At the MACE-MPA-0+D3(BJ) (machine-learned potential) level, neutral Y on the Sc site (YSc) in YScAlN₃ [P3m1] (24-atom cell, chemical potentials of the pure elements) shows an E_f of 0.95 eV.
At the PBEsol+U level, a N dopant on an O site (NO) in zinc(II) oxide (12.5% N-doped) shows a computed largest eigenvalue gap in the neighborhood of the Fermi level of 0.785 eV and a computed electronic gap between occupied and empty levels of 0.000 eV. Experiment gives undoped ZnO (wurtzite, P63mc) a band gap of 3.37 eV (bulk).
At the TPSS level, Pb substituting for In (site 1 of 2) in AgCuIn2Te4 [I-4] (1 in 8) (remark: doubtful) shows a total spin moment ms of the cell of 0.498 Bohr magnetons and a maximum atom-resolved spin moment of 0.045 Bohr magnetons.
At the PBEsol level, the (010) facet of VNbO₄ [P2₁/c] (film 9.4 angstroms in thickness) shows a net magnetization of 0.33 μB/atom.
According to PBE0@PBE, a nanosheet of In₃AlGa₂S₃Se₃ [Cm] (1L) has a computed energy band gap of 2.90 eV.
At the PBE+D3(BJ) level, niobium diselenide [P6₃/mmc] shows a cell parameter a of 3.419 Å, a cell length c of 12.55 Å, a mass density of 6.559 g/cm^3, a mean nearest-neighbour distance of 2.591 Å and an average interlayer spacing of 6.273 Å. Experiment gives it a = 3.45, c = 12.54 Å (X-ray diffraction) and a density of 6.3 g/cm³ (2H).
According to PBE, the (111) facet of CeSn₃ [Pm3̄m] (film 10.9 angstroms in thickness) has a surface formation energy of 0.59 J m⁻².
According to r2SCAN+rVV10, a Bi dopant on a Te site (BiTe) (site 1 of 2) in Hg₅STe₄ [Imm2] (25% Bi-doped) has a computed electronic gap between occupied and empty levels of 0.000 eV.
According to MACE-MPA-0 (machine-learned potential), the (010) facet of hafnium titanate [P2₁/m] (film 7.3 angstroms in thickness) (remark: doubtful: the cells may differ in a second way, such as a distortion that only some of them made, so their differences needn't come from the stated change) has a surface formation energy of 0.51 J m⁻².
At the SevenNet-0+D3(BJ) (machine-learned potential) level, BaSrCa2Ti4O12 [I4/mmm] shows an ω_max(Γ) of the simulation cell of 841.2 cm-1.
At the PBEsol level, spinel zinc indate [Fd3̄m] shows a cell parameter a of 8.922 Å.
At the PBE level, a neutral Si interstitial (Siᵢ) in orthorhombic platinum silicide (calculated in a cell of 32 atoms) shows a DOS near EF (about ±0.4 eV) of 0.333 states/eV per atom.